DFT results

Q: What does r2SCAN+D3(BJ) give for In3 Se4 (#166) (-3.6% uniaxial strain along [1-100])?
A: The mean atomic volume is 24.8 Å^3/atom.

Task: estimate the PET-MAD-S 1.6 (machine-learned potential) result for Ag1 Pd2 Zn1 (#123) (started as Cmmm).
Answer: mean atomic volume 15.2 Å^3/atom

Task: estimate the HSE06+D3 result for LiH3N3C3Se3Cl (#160) (at 2 GPa).
Answer: mean atomic volume 16.4 Å^3/atom

Task: estimate the PET-OMat-S (machine-learned potential) result for Au1 Pd3 Sn6 (#166).
Answer: mean atomic volume 22.9 Å^3/atom

Task: estimate the GGA-PBEsol result for Co2 Ir1 Si5 Ti1 (#156) (+1% biaxial strain in the (0001) plane).
Answer: mean atomic volume 14.1 Å^3/atom

Q: What does vdW-DF-cx give for Cd4 Se3 Te1 (#8) (-1.2% biaxial strain in the (100) plane)?
A: The mean atomic volume is 29.3 Å^3/atom.

Q: What does MS1 give for BiGaO2S (P4mm)?
A: The mean atomic volume is 16.3 Å^3/atom.

Task: estimate the PET-MAD-S 1.6 (machine-learned potential) result for Na2GeSSe2 (Cmc21).
Answer: mean atomic volume 27.3 Å^3/atom